amorphous HfO$_2$ with 6.7 OH/nm², reaction O-H* + HfCp(NMe2)3 → O-Hf(C5H5)(NMe2)2* + HNMe2 (HfCp(NMe2)3 = (cyclopentadienyl)tris(dimethylamido)hafnium) at a full inhibitor layer of butanoic acid (bound by nPrCOOH + OH* → C4H7O2* + H2O; 5.0 per nm²), lateral cell area 1.19 nm², under 10 Pa of gas by transition-state theory on rev-vdW-DF2//r2SCAN+rVV10 (remark: not checked against measurements; from a constrained structure, not a true saddle; one patch of a glass that a learned potential made; the final products' energy is unknown; with estimated vibrations) -> log10 of the net rate per site in s⁻¹ at 150 °C, ignoring competing reactions -107.0, log10 of the net rate per site in s⁻¹ at 250 °C, ignoring competing reactions -88.0, log10 of the net rate per site in s⁻¹ at 350 °C, ignoring competing reactions -75.0
clean TiN(100), reaction [C5H4N]* + RuCp2 → C5H5* + [C5H4N]Ru(C5H5)* (RuCp2 = bis(cyclopentadienyl)ruthenium) at a full inhibitor layer of pyridine (bound by pyridine → C5H4N* + ½ H2; 4.5 per nm²), lateral cell area 1.78 nm², under 10 Pa of gas by transition-state theory on rev-vdW-DF2//r2SCAN+rVV10 (remark: not checked against measurements; from a constrained structure, not a true saddle; the final products' energy is unknown; with estimated vibrations) -> log10 of the net rate per site in s⁻¹ at 150 °C, ignoring competing reactions -67.1, log10 of the net rate per site in s⁻¹ at 250 °C, ignoring competing reactions -54.2, log10 of the net rate per site in s⁻¹ at 350 °C, ignoring competing reactions -45.5
pristine W(110), reaction Mo(cht)(CO)3 → C10H7MoO3* + H* (by C-H scission; Mo(cht)(CO)3 = tricarbonyl(cycloheptatriene)molybdenum) at a full inhibitor layer of trimethoxy(propyl)silane (bound by Si(nPr)(OMe)3 → SiC5H13O2* + CH2O* + ½ H2; 2.0 per nm²), lateral cell area 1.48 nm², under 10 Pa of gas by transition-state theory on rev-vdW-DF2//r2SCAN+rVV10 (remark: not checked against measurements; a product has no bond to the surface, and might desorb; an unconfirmed saddle; the inhibitors move aside, over an unknown barrier; with estimated vibrations) -> log10 of the net rate per site in s⁻¹ at 150 °C, ignoring competing reactions -19.4, log10 of the net rate per site in s⁻¹ at 250 °C, ignoring competing reactions -16.6, log10 of the net rate per site in s⁻¹ at 350 °C, ignoring competing reactions -14.6
pristine Ru(0001), reaction Ru(dmbd)(CO)3 → Ru(dmbd)(CO)2* + CO* (Ru(dmbd)(CO)3 = tricarbonyl(2,3-dimethylbutadiene)ruthenium) at a full inhibitor layer of aniline (bound by aniline → C6H6N* + ½ H2; 1.9 per nm²), less one molecule per cell,, lateral cell area 1.57 nm², under 10 Pa of gas by transition-state theory on rev-vdW-DF2//r2SCAN+rVV10 (remark: not checked against measurements; an upper limit; with estimated vibrations) -> log10 of the net rate per site in s⁻¹ at 150 °C, ignoring competing reactions 4.2, log10 of the net rate per site in s⁻¹ at 250 °C, ignoring competing reactions 4.1, log10 of the net rate per site in s⁻¹ at 350 °C, ignoring competing reactions 4.1
amorphous TiO2 with 4.1 OH per nm², reaction O-H* + Hf(MeCp)2Me(OMe) → O-Hf(MeCp)2Me* + MeOH (Hf(MeCp)2Me(OMe) = methoxo(methyl)bis(methylcyclopentadienyl)hafnium), 1.46 nm² cell, gas at 10 Pa by transition-state theory on HSE06-D3(BJ)//r2SCAN+rVV10 (remark: r2SCAN+rVV10 missed its lab check on sticking probabilities; one patch of a glass that a learned potential made; with estimated vibrations) -> log10 of the net rate per site in s⁻¹ at 150 °C, ignoring competing reactions 4.1, log10 of the net rate per site in s⁻¹ at 250 °C, ignoring competing reactions 4.1, log10 of the net rate per site in s⁻¹ at 350 °C, ignoring competing reactions 4.0, log10 of the net rate per site in s⁻¹ at 450 °C, ignoring competing reactions 4.0
pristine Cu(111), reaction [C4H9S]* + RuCp2 → C5H5* + [C4H9S]Ru(C5H5) (RuCp2 = bis(cyclopentadienyl)ruthenium) at a full inhibitor layer of butanethiol (bound by BuSH → C4H9S* + ½ H2; 6.1 per nm²), lateral cell area 1.48 nm², under 10 Pa of gas by transition-state theory on optB88-vdW//r2SCAN+rVV10 (remark: not checked against measurements; a surface atom is drawn up, over an unknown barrier; an inhibitor lifts off the surface, over an unknown barrier; from a constrained structure, not a true saddle; its electronic state is in doubt; the final products' energy is unknown; with estimated vibrations) -> log10 of the net rate per site in s⁻¹ at 150 °C, ignoring competing reactions -51.9, log10 of the net rate per site in s⁻¹ at 250 °C, ignoring competing reactions -41.9, log10 of the net rate per site in s⁻¹ at 350 °C, ignoring competing reactions -35.1
amorphous Al$_2$O$_3$ with 7.2 OH/nm², reaction C6H6O3P* + H* → C6H6 + HO3P* at a full inhibitor layer of phenylphosphonic acid (bound by PhPO3H2 + OH* → PC6H6O3* + H2O; 3.6 per nm²), cell footprint 1.11 nm² by transition-state theory on ωB97M-V//r2SCAN+rVV10 (remark: r2SCAN+rVV10 missed its lab check on layers' densities and losses; a higher saddle may lie on the way; one patch of a glass that a learned potential made; the loss may only thin the layer; the slab has a lower form) -> log10 of the net rate per site in s⁻¹ at 150 °C, ignoring competing reactions -20.4, log10 of the net rate per site in s⁻¹ at 250 °C, ignoring competing reactions -14.0, log10 of the net rate per site in s⁻¹ at 350 °C, ignoring competing reactions -9.7, log10 of the net rate per site in s⁻¹ at 450 °C, ignoring competing reactions -6.5
pristine Mo(110), reaction MoCl5 → MoCl4* + Cl* at a full inhibitor layer of 2,2,6,6-tetramethyl-3,5-heptanedione (enol) (bound by Hthd → C11H19O2* + ½ H2; 1.3 per nm²), less one molecule per cell,, lateral cell area 1.54 nm², under 10 Pa of gas by transition-state theory on rev-vdW-DF2//r2SCAN+rVV10 (remark: not checked against measurements; an upper limit; its electronic state is in doubt; with estimated vibrations) -> log10 of the net rate per site in s⁻¹ at 250 °C, ignoring competing reactions 4.1, log10 of the net rate per site in s⁻¹ at 400 °C, ignoring competing reactions 4.1, log10 of the net rate per site in s⁻¹ at 550 °C, ignoring competing reactions 4.0